DFT results

formula	space group	method	volume [Å³/atom]
NpZn2KCl8	R-3, #148	r²SCAN+U	28.0